First-principles data

an isolated slab with 5 metal-atom layers built from bulk ferroelectric Pca21 HfO2 in the (111) orientation (polar axis c, 1×2 cell, with 3 × (F⁻ added on the positive face and O replaced by F on the negative face) per 90 Å² cell) was studied in r²SCAN+rVV10 (remark: not checked against measurements), where its polymorph energy of the bulk from which the slab was cut, measured from the monoclinic (P21/c) bulk equals 44.8 meV per cation, its vacuum level of the positively polarized surface relative to the negatively polarized surface equals 0.72 eV and its ΔIP vs. bare film (bulk VBM reference, mean of both surfaces) equals -0.40 eV.